Calculated properties

Within HSE06 at r2SCAN's lattice, Mg on Si's site next to Si on N's site in β-Si3N4 (P63/m) (charge 0, Cs symmetry) is found to have a d<sub>min</sub>(Si–N) at the defect of 1.867 Å.